Calculated properties

1. polar orthorhombic Hf0.5Zr0.5O2 (space group Pca2_1) with 6.25% of the cations replaced by Ga and 6.25% by P, fully relaxed, one Hf14Zr14Ga2P2O64 SQS, uniform switching through the tetragonal P4_2/nmc structure: HSE06 on r2SCAN+rVV10 geometries (remark: not checked against measurements; the tetragonal structure is distorted; the reversed state isn't stable) barrier to reach the tetragonal phase 39.0 meV per formula unit
2. reaction Ir(Me-amd)(CO)2* → Ir(Me-amd)(CO)* + CO* on Ir(111) precovered with 6.2 CH3 per nm², 1.61 nm² cell, Me-amd: N,N'-dimethylacetamidinate: optB88-vdW//rev-vdW-DF2 (remark: the same calculation in rev-vdW-DF2 missed its lab check on clean surfaces' barriers) activation barrier from the adsorbed reactant 0.33 eV, energy of the transition state relative to the gas-phase reactant -1.47 eV, energy of the transition state less that on the clean surface, both relative to the gas 1.74 eV
3. Al(C2H5)Cl2 on aluminum-terminated D0₂₃-structured ZrAl3(110): optB88-vdW//rev-vdW-DF2 (remark: the same calculation in rev-vdW-DF2 missed its lab check) adsorption energy (negative if bound) -2.00 eV, formation energy (against Al(s), CH4(g), HCl(g) and H2(g)) -3.01 eV
4. polar orthorhombic (Pca21) HfO2 with Be on 3.12% of the cation sites and compensating vacancies on 1.56% of the O sites, clamped to the polar phase's (111) plane at -2% biaxial strain, in its own lowest orientation, one quasi-random Hf31BeO63 cell: DFT-r2SCAN (remark: not checked against measurements) shortest edge of the pseudocubic cell 5.006 Å, middle edge of the pseudocubic cell 5.007 Å, longest edge of the pseudocubic cell 5.204 Å
5. gas-phase ligand exchange Ti(N(CH3)2)3Cp + SiH2Cl2 → Ti(N(CH3)2)2CpCl + SiH2ClN(CH3)2: transition-state theory with Eckart tunneling on PBE0-D3(BJ)//ωB97X-D3(BJ) (remark: not checked against measurements) log10 of the rate constant in cm³ molecule⁻¹ s⁻¹ (100 °C, high-pressure limit) -21.3, log10 of the rate constant in cm³ molecule⁻¹ s⁻¹ (200 °C, high-pressure limit) -20.5, log10 of the rate constant in cm³ molecule⁻¹ s⁻¹ (300 °C, high-pressure limit) -20.0, log10 of the rate constant in cm³ molecule⁻¹ s⁻¹ (400 °C, high-pressure limit) -19.6
6. InGaZnO4 [P2/m], Zn-site vacancy paired with an Al dopant on a Ga site, cation-ordered cell, M = 1 μB at charge -1, M = 0 μB at charge -2: HISS (remark: one charge is never the lowest (negative U); this method missed its lab check) transition level above valence band (-1/-2) 1.70 eV, transition level below conduction band (-1/-2) 2.34 eV
7. m-ZrO2, interstitial H paired with a La dopant on a Zr site, charge -1, spin 1/2, about C1 symmetry, nucleus: O with 4 Zr at 2.14 to 2.26 Å, 2.19 Å from the atom with the most spin: DFT-HSE06 (remark: this charge is never the stable one) principal ¹⁷O hyperfine value (smallest in size) 5.04 MHz, principal ¹⁷O hyperfine value (middle in size) 7.32 MHz, principal ¹⁷O hyperfine value (largest in size) -13.5 MHz, core-polarization part of the isotropic ¹⁷O hyperfine coupling 3.44 MHz
8. c-BN, La dopant on a B site, defect charge +2, carrier-phonon scattering not included: r2SCAN + T-matrix and Boltzmann transport (remark: this method missed its lab check on dopants that give free carriers; the defect's scattering is probably a little low) lattice thermal conductivity at 300 K (1e17 defects/cm³) 807 W/(m K), lattice thermal conductivity at 300 K (1e18 defects/cm³) 765 W/(m K), lattice thermal conductivity at 300 K (1e19 defects/cm³) 593 W/(m K), lattice thermal conductivity at 300 K (1e20 defects/cm³) 245 W/(m K)
9. the reaction CF2C(O)CHC(CF3)O* → CF3C(O)CHC(CF)O* + F* on Al/Cu-terminated η2-CuAl(001) (axes b < c < a): optB88-vdW//rev-vdW-DF2 (remark: the same calculation in rev-vdW-DF2 missed its lab check; no saddle, as the path falls straight to the products) energy of the proposed path's top above the adsorbed reactant 0.04 eV
10. clean Si0.5Ge0.5(100)-p(2×2) with buckled dimers, O atom (in OH; bonded to H, and to Si and Ge of the surface) of reacted H2O2 (split into OH (on Ge and Si) and OH (on Si)), surface coverage 0.82 nm⁻²: PBEsol ΔSCF on r2SCAN+rVV10 geometries (remark: not checked against measurements; one random arrangement of the alloy; other products may be lower) core-level O 1s binding-energy shift (relative to O bonded to H and O in gaseous H2O2) -2.93 eV
11. the reaction CH2CHNH2* → CHCHNH2* + H* on Al-terminated Ni2Al3(10-11): harmonic transition-state theory on r2SCAN+rVV10//rev-vdW-DF2 (remark: the same calculation in rev-vdW-DF2 missed its lab check on barriers; a much lower path may exist) log10 of the forward rate constant in s⁻¹ (200 °C) -2.9, log10 of the forward rate constant in s⁻¹ (300 °C) 0.0, log10 of the forward rate constant in s⁻¹ (400 °C) 2.1, log10 of the backward rate constant in s⁻¹ (300 °C, per site at unit coverages) -0.2, log10 of the reaction probability per collision from the gas (300 °C) 0.0
12. Al(Me-amd)Cl2 on the Al/Rh-terminated RhAl(110) surface, Me-amd: N,N'-dimethylacetamidinate: detailed balance with unit sticking on rev-vdW-DF2 (remark: this method missed its lab check on binding energies) log10 of the desorption rate constant in s⁻¹ (200 °C) 1.6